Calculated properties

compound; symmetry; case; theory; result; experiment
Sr-Au-Ga compound SrAu3Ga4; P4/mmm, tetragonal; (2 1 1) surface; DFT-r2SCAN; vacuum work function 3.6 eV; -
L12 ZrIr3; Pm-3m, cubic; -; DFT-r2SCAN; ΔEf -0.8 eV per atom; -
zirconium molybdenum oxide Zr2MoO6; C2/m, monoclinic; (0 1 -1) surface; DFT-r2SCAN; vacuum work function 4.6 eV; -
pseudocubic Si3P4; P-43m, cubic; -; AFQMC on cohesion (with the RPA's size correction); "atomisation energy per atom calculated with AFQMC 4.17 eV per atom; fraction of the cohesive energy due to electron correlation 49.6 %"; -
Y-Pd-Al compound YPd2Al; P63/mmc, hexagonal; -; derived from ABINIT (r2SCAN) and from the RPA on formation and cohesion (on r2SCAN's orbitals); absolute deviation of the functional's formation energy E_f from the RPA value 0.031 eV per atom; -
BaSrSiO4; P-3m1, trigonal; -; DFT-r2SCAN; average volume per atom 16 Å³/atom; -
Pr-Fe-Co compound PrFeCo4; P-6m2, hexagonal; (21-30) surface; DFT-r2SCAN; surface energy γ 1.9 J/m^2; -
lanthanum molybdenum oxide La3MoO6; R-3, rhombohedral; -; r2SCAN+U; incompressibility 124 GPa; -
copper iron oxide Cu2FeO4; Imma, orthorhombic; -; r2SCAN+U+rVV10; incompressibility 168 GPa; -
Sr6BiO8; Fm-3m; -; DFT-r2SCAN; ΔEf -2.6 eV per atom; -
BaSiF6 (barium fluorosilicate); R-3, rhombohedral; -; DFT-r2SCAN; ΔEf -3.8 eV per atom; BaSiF6 (R-3m): formation enthalpy -2894 kJ/mol (298 K)
niobium manganese carbide Nb3Mn3C; Fd-3m, cubic; -; DFT-PBEsol; "crystallographic density Dx 8.36 g cm⁻³; energy relative to competing phases 29 meV per atom; DOS(EF) 0.79 per eV per atom"; -